Computed values

Mg3ZrPt2 (space group #26) by optB88-vdW → near-Fermi-level density of states (DOS, window half-width ≈ 0.4 eV) 0.511 states/eV per atom
Sc2MnNiO6 (space group P21/c), (010) surface, 10.7 Å film by HISS (remark: not the ground state) → computed bandgap energy 3.30 eV